{"compound": "CoPt", "system": "(110) film, about 11 Å thick", "method": "DFT (PBE)", "remark": "doubtful", "spin polarisation near the Fermi level [%]": -74.08}
{"compound": "Cu3Mg2Si (10-10)", "space_group": "P63/mmc", "system": "d_slab = 8.6 Å", "method": "r2SCAN meta-GGA", "surface energy [J/m²]": 1.35}
{"compound": "BaSrZn2O2S2", "space_group": "Amm2", "system": "(010) surface, 3.9 Å film", "method": "DFT (PBE)", "ionization potential [eV]": 4.68}
{"compound": "CoO2Pt delafossite (11-20)", "system": "d_slab = 7.0 Å", "method": "DFT (PBEsol)", "density of states within about 0.2 eV of the Fermi level [states/eV per atom]": 0.530}
{"compound": "BaCuP", "space_group": "P63/mmc", "system": "S substitutional on P, on 1 of 8 sublattice sites", "method": "PW91", "remark": "doubtful", "density of states within about 0.4 eV of the Fermi level [states/eV per atom]": 0.251}
{"compound": "Al3As4Ga", "space_group": "P2/m", "method": "DFT (PBE)", "lattice constant a [Å]": 6.048, "lattice constant b [Å]": 3.810, "lattice constant c [Å]": 6.588}
{"compound": "WMoSi4", "space_group": "Cmmm", "system": "(100) surface, 9.0 Å film", "method": "rSCAN", "remark": "doubtful: it includes the strain energy of another functional's geometry", "surface energy [J/m²]": 2.31}
{"compound": "B2NP", "space_group": "R3m", "system": "(11-20) surface, 8.7 Å film", "method": "LAK", "remark": "doubtful: it includes the strain energy of another functional's geometry", "surface energy [J/m²]": 0.42}